Simulation summary

With RPBE on r²SCAN geometries, we obtain for vacancy-mediated migration of molybdenum in purple plague (Fm-3m, no. 225) (Al sublattice, paired with V_Al, rich limits at the elemental references or the onset of spontaneous vacancy formation, other compounds not considered) (remark: the same calculation in r2SCAN missed its lab check; may not be converged with the cell's size; a moment differs between the k-meshes; diffusion in real samples may be far faster) an activation energy of diffusion with equilibrium vacancies, Au-rich of 1.80 eV and an activation energy of diffusion with equilibrium vacancies, Al-rich of 2.43 eV.
Calculations on vacancy-mediated migration of silver in niobium disilicide (P6_222, no. 180) (Nb sublattice, paired with V_Nb, rich limits at the elemental references or the onset of spontaneous vacancy formation, other compounds not considered) with PBEsol on r²SCAN geometries (remark: the same calculation in r2SCAN missed its lab check; an upper bound; diffusion in real samples may be far faster) yield an activation energy of diffusion with equilibrium vacancies, Nb-rich of 8.52 eV and an activation energy of diffusion with equilibrium vacancies, Si-rich of 6.54 eV.
With RPBE on r²SCAN geometries, we obtain for V migration by the vacancy mechanism in Ru2Al3 (I4/mmm) (on Al's site, paired with a vacancy of Al, rich limits set by the pure elements or spontaneous vacancies, ignoring other compounds) (remark: the same calculation in r2SCAN missed its lab check; diffusion in real samples may be far faster) an activation energy of diffusion with equilibrium vacancies, Ru-rich of 2.59 eV and an activation energy of diffusion with equilibrium vacancies, Al-rich of 3.71 eV.
With optB86b-vdW on r²SCAN geometries, we obtain for Re migration by the vacancy mechanism in Mo2C (Pbcn) (on Mo's site, paired with a vacancy of Mo, axes a < c < b, rich limits set by the pure elements or spontaneous vacancies, ignoring other compounds) (remark: the same calculation in r2SCAN missed its lab check; diffusion in real samples may be far faster) an activation energy of diffusion with equilibrium vacancies, Mo-rich of 5.32 eV and an activation energy of diffusion with equilibrium vacancies, C-rich of 5.04 eV.
With PBEsol on r²SCAN geometries, we obtain for vacancy-mediated migration of platinum in AlTi2N (P6_3/mmc, no. 194) (substitutional on the Al site, paired with V_Al) (remark: the same calculation in r2SCAN missed its lab check; diffusion in real samples may be far faster) a Q with thermal equilibrium vacancies (relative to bulk Al) of 3.99 eV.
With RPBE on r²SCAN geometries, we obtain for vacancy-mediated migration of yttrium in titanium trialuminide (I4/mmm, no. 139) (Al sublattice, paired with V_Al, rich limits at the elemental references or the onset of spontaneous vacancy formation, other compounds not considered) (remark: the same calculation in r2SCAN missed its lab check; diffusion in real samples may be far faster) an activation energy of diffusion with equilibrium vacancies, Ti-rich of 2.76 eV and an activation energy of diffusion with equilibrium vacancies, Al-rich of 3.27 eV.
Calculations on Y migration by the vacancy mechanism in Al (Fm-3m) (on Al's site, paired with a vacancy of Al) with optB86b-vdW on r²SCAN geometries (remark: the same calculation in r2SCAN missed its lab check on differences between solutes) yield an activation energy of diffusion with equilibrium vacancies of 0.83 eV and an activation energy for diffusion with a frozen-in vacancy concentration of 0.31 eV.
Calculations on vacancy-mediated migration of molybdenum in iridium monosilicide (Pnma, no. 62) (Ir-site species + V_Ir pair, cell setting b < a < c, chemical-potential range cut off by elemental precipitation or spontaneous vacancies, stability against other compounds not imposed) with PBEsol on r²SCAN geometries (remark: the same calculation in r2SCAN missed its lab check; an upper bound; diffusion in real samples may be far faster) yield an activation energy of diffusion with equilibrium vacancies, Ir-rich of 4.63 eV and an activation energy of diffusion with equilibrium vacancies, Si-rich of 3.17 eV.
With optB86b-vdW on r²SCAN geometries, we obtain for vacancy-mediated migration of molybdenum in Al3Ni2 (P-3m1, no. 164) (Ni sublattice, paired with V_Ni, rich limits at the elemental references or the onset of spontaneous vacancy formation, other compounds not considered) (remark: the same calculation in r2SCAN missed its lab check; an upper bound; diffusion in real samples may be far faster) an activation energy of diffusion with equilibrium vacancies, Ni-rich of 3.48 eV and an activation energy of diffusion with equilibrium vacancies, Al-rich of 1.93 eV.
With optB86b-vdW on r²SCAN geometries, we obtain for vacancy-mediated migration of indium in rhodium silicide (Pnma, no. 62) (Si-site species + V_Si pair, cell setting b < a < c, chemical-potential range cut off by elemental precipitation or spontaneous vacancies, stability against other compounds not imposed) (remark: the same calculation in r2SCAN missed its lab check; diffusion in real samples may be far faster) an activation energy of diffusion with equilibrium vacancies, Rh-rich of 2.41 eV and an activation energy of diffusion with equilibrium vacancies, Si-rich of 3.98 eV.
With r²SCAN, we obtain for vacancy-mediated migration of potassium in tungsten disilicide (I4/mmm, no. 139) (Si sublattice, paired with V_Si, rich limits at the elemental references or the onset of spontaneous vacancy formation, other compounds not considered) (remark: this method missed its lab check; may not be converged with the cell's size; diffusion in real samples may be far faster) an activation energy of diffusion with equilibrium vacancies, W-rich of 1.96 eV and an activation energy of diffusion with equilibrium vacancies, Si-rich of 2.43 eV.
Calculations on Sc migration by the vacancy mechanism in ZrB2 (P6/mmm) (on Zr's site, paired with a vacancy of Zr, rich limits set by the pure elements or spontaneous vacancies, ignoring other compounds) with optB86b-vdW on r²SCAN geometries (remark: the same calculation in r2SCAN missed its lab check; may not be converged with the cell's size; diffusion in real samples may be far faster) yield an activation energy of diffusion with equilibrium vacancies, Zr-rich of 11.41 eV and an activation energy of diffusion with equilibrium vacancies, B-rich of 8.25 eV.
Calculations on vacancy-mediated migration of potassium in copper (Fm-3m, no. 225) (substitutional on the Cu site, paired with V_Cu) with RPBE on r²SCAN geometries (remark: the same calculation in r2SCAN missed its lab check on differences between solutes) yield an activation energy of diffusion with equilibrium vacancies of 1.00 eV and an activation energy for diffusion with a frozen-in vacancy concentration of 0.04 eV.
Calculations on vacancy-mediated migration of zirconium in rhodium aluminide (Pm-3m, no. 221) (Al sublattice, paired with V_Al, rich limits at the elemental references or the onset of spontaneous vacancy formation, other compounds not considered) with optB86b-vdW on r²SCAN geometries (remark: the same calculation in r2SCAN missed its lab check; diffusion in real samples may be far faster) yield an activation energy of diffusion with equilibrium vacancies, Rh-rich of 2.18 eV and an activation energy of diffusion with equilibrium vacancies, Al-rich of 3.91 eV.
With r²SCAN, we obtain for vacancy-mediated migration of vanadium in titanium monosilicide (Pnma, no. 62) (substituting for Ti, with an Ti vacancy partner, cell setting b < c < a, rich conditions bounded by the elemental phases or by spontaneous vacancy formation, other compounds neglected) (remark: this method missed its lab check; diffusion in real samples may be far faster) an activation energy of diffusion with equilibrium vacancies, Ti-rich of 6.59 eV and an activation energy of diffusion with equilibrium vacancies, Si-rich of 4.98 eV.
With r²SCAN, we obtain for Sc migration by the vacancy mechanism in Au (Fm-3m) (on Au's site, paired with a vacancy of Au) (remark: this method missed its lab check on differences between solutes) an activation energy of diffusion with equilibrium vacancies of 1.31 eV and an activation energy for diffusion with a frozen-in vacancy concentration of 0.88 eV.
With optB86b-vdW on r²SCAN geometries, we obtain for Cr migration by the vacancy mechanism in MoP (P-6m2) (on Mo's site, paired with a vacancy of Mo, rich limits set by the pure elements or spontaneous vacancies, ignoring other compounds) (remark: the same calculation in r2SCAN missed its lab check; diffusion in real samples may be far faster) an activation energy of diffusion with equilibrium vacancies, Mo-rich of 6.14 eV and an activation energy of diffusion with equilibrium vacancies, P-rich of 4.77 eV.
Calculations on vacancy-mediated migration of hafnium in zirconium nitride (Fm-3m, no. 225) (Zr sublattice, paired with V_Zr, rich limits at the elemental references or the onset of spontaneous vacancy formation, other compounds not considered) with RPBE on r²SCAN geometries (remark: the same calculation in r2SCAN missed its lab check; diffusion in real samples may be far faster) yield an activation energy of diffusion with equilibrium vacancies, Zr-rich of 6.16 eV and an activation energy of diffusion with equilibrium vacancies, N-rich of 4.19 eV.
Calculations on vacancy-mediated migration of iron in titanium disilicide (Cmcm, no. 63) (replacing titanium, paired with a titanium vacancy, axes a < c < b, rich limits from the pure elements or spontaneous vacancy formation, competing compounds not considered) with PBEsol on r²SCAN geometries (remark: the same calculation in r2SCAN missed its lab check; an upper bound; diffusion in real samples may be far faster) yield an activation energy of diffusion with equilibrium vacancies, Ti-rich of 6.88 eV and an activation energy of diffusion with equilibrium vacancies, Si-rich of 4.86 eV.
With optB86b-vdW on r²SCAN geometries, we obtain for Fe migration by the vacancy mechanism in MoC (P-6m2) (on Mo's site, paired with a vacancy of Mo, rich limits set by the pure elements or spontaneous vacancies, ignoring other compounds) (remark: the same calculation in r2SCAN missed its lab check; diffusion in real samples may be far faster) an activation energy of diffusion with equilibrium vacancies, Mo-rich of 9.06 eV and an activation energy of diffusion with equilibrium vacancies, C-rich of 8.61 eV.
Calculations on vacancy-mediated migration of platinum in zirconium disilicide (Cmcm, no. 63) (substitutional on the Si site, bound to V_Si, lattice parameters c < a < b, chemical-potential bounds set by elemental phases or spontaneous vacancies, no competing compounds) with r²SCAN (remark: this method missed its lab check; diffusion in real samples may be far faster) yield an activation energy of diffusion with equilibrium vacancies, Zr-rich of 1.94 eV and an activation energy of diffusion with equilibrium vacancies, Si-rich of 2.73 eV.
Calculations on vacancy-mediated migration of yttrium in tantalum carbide (Fm-3m, no. 225) (Ta sublattice, paired with V_Ta, rich limits at the elemental references or the onset of spontaneous vacancy formation, other compounds not considered) with r²SCAN (remark: this method missed its lab check; diffusion in real samples may be far faster) yield an activation energy of diffusion with equilibrium vacancies, Ta-rich of 8.00 eV and an activation energy of diffusion with equilibrium vacancies, C-rich of 7.37 eV.
With optB86b-vdW on r²SCAN geometries, we obtain for vacancy-mediated migration of bismuth in Nb4N3 (I4/mmm, no. 139) (Nb sublattice, paired with V_Nb, rich limits at the elemental references or the onset of spontaneous vacancy formation, other compounds not considered) (remark: the same calculation in r2SCAN missed its lab check; diffusion in real samples may be far faster) an activation energy of diffusion with equilibrium vacancies, Nb-rich of 5.04 eV and an activation energy of diffusion with equilibrium vacancies, N-rich of 3.03 eV.
Calculations on vacancy-mediated migration of osmium in ditungsten carbide (P-31m, no. 162) (W sublattice, paired with V_W, rich limits at the elemental references or the onset of spontaneous vacancy formation, other compounds not considered) with optB86b-vdW on r²SCAN geometries (remark: the same calculation in r2SCAN missed its lab check; diffusion in real samples may be far faster) yield an activation energy of diffusion with equilibrium vacancies, W-rich of 4.13 eV and an activation energy of diffusion with equilibrium vacancies, C-rich of 4.05 eV.